| Formula | Symmetry | Theory | Remark | Largest spin moment on one atom [μB] |
|---|---|---|---|---|
| CdIn11Al12N24 | Amm2, #38 | DFT (PBEsol) | doubtful: the moment doesn't fit the electron count, so bands are partly filled on this k-mesh | 0.149 |
| CsCl-type ScCo | - | DFT (r2SCAN) | - | 1.033 |